Task: estimate the r²SCAN+D3(BJ) result for LiAg₂PS₄ (space group I4̄2m, tetragonal).
Answer: formation energy from the elements -0.6 eV/atom